Simulation summary

SiCl3CH2CHCH2/CoSi(100) with mixed Co/Si termination by detailed balance with unit sticking on optB88-vdW//rev-vdW-DF2 (remark: the same calculation in rev-vdW-DF2 missed its lab check on binding energies; an adsorbed state has a lower form, perhaps behind a barrier) -> log10 of the desorption rate constant in s⁻¹ (200 °C) 2.4, log10 of the desorption rate constant in s⁻¹ (300 °C) 5.3, log10 of the desorption rate constant in s⁻¹ (400 °C) 7.3
polar orthorhombic Hf0.5Zr0.5O2 (space group 29) with a cation-site Ti fraction of 6.25%, clamped to the polar phase's (001) plane at +2% biaxial strain, in its own lowest orientation, one quasi-random Hf15Zr15Ti2O64 cell by r2SCAN+rVV10 -> effective coordination number of Ti 5.4, mean bond length of Ti 1.983 Å, effective coordination number of Hf 6.5, mean bond length of Hf 2.132 Å, effective coordination number of Zr 6.6, mean bond length of Zr 2.148 Å
H atom loss from gaseous GaH2F to form GaHF by ωB97M-V//ωB97X-D3(BJ) (remark: not checked against measurements) -> bond dissociation energy at 0 K 3.32 eV
reaction 3 MoO2Br2(g) + 5 Si2Cl6(g) + 15 H2(g) → Mo3Si(s) + 3 SiBr2(g) + 6 SiO(g) + 30 HCl(g) by rev-vdW-DF2 (remark: this method missed its lab check, putting depositions too far uphill) -> electronic reaction energy 31.37 eV, reaction free energy with each gas at 1 bar (200 °C) 18.97 eV, reaction free energy with each gas at 1 bar (300 °C) 16.49 eV, reaction free energy with each gas at 1 bar (400 °C) 14.04 eV
Zr5SiSb3 (P63/mcm), r2SCAN structure by r2SCAN with spin–orbit coupling -> mean Fermi velocity 3.72 ×10⁵ m/s
interstitial hydrogen near the interface of SiO2 with Si0.5Ge0.5(001) pseudomorphically strained to Si, 8.4 Å into the Si0.5Ge0.5 from interface 1, bonded to 1 Ge + 1 Si at charge +1, bonded to 1 Si at charge -1 by TASK (remark: one site in one model; a metastable level in HSE06; the same calculation in HSE06 missed its lab check) -> transition level above valence band of Si0.5Ge0.5 (+1/0) 0.34 eV
In-Ga-Zn oxide (amorphous, 1:3:2 metal atomic ratio), Zn atom (bonded to 4 O at 1.92 to 2.06 Å), defect-free, quenched sample 4 by r2SCAN (remark: such values missed their lab check; a learned potential made the glass) -> quadrupole coupling C_Q of ⁶⁷Zn 10.9 MHz, field-gradient asymmetry η 0.28
sixth transition state in the aqueous cleavage of the Si-N bond of Si(NH2)3-NHSi(OH)3 (a cluster model of silicon nitride) by water (helped by H3PO4), 3 further explicit waters, etchant at 1 mol/L, associative path; at this point: Si-O breaks by ωB97M-V/SMD//B3LYP-D4 -> Si-N Wiberg bond order (bond to the leaving group) 0.78, intrinsic atomic orbital charge on the central Si 1.76 e, intrinsic atomic orbital charge on the leaving N -1.19 e